Computed values

crystal & symmetry & method & unscreened plasma energy of the conduction electrons [eV] & minimum unscreened plasma energy over polarizations [eV] & lowest bulk plasmon energy [eV] & −Re(ε)/Im(ε) at a wavelength of 633 nm & fraction of incident sunlight absorbed by an opaque specimen [%] & T$_{vis}$ of a 10 nm film [%] \\
\hline
Cu3 Sr1 & P6$_3$/mmc, hexagonal & r2SCAN meta-GGA & 5.20 & 2.91 & 7.40 & 1.2 & 31 & 49 \\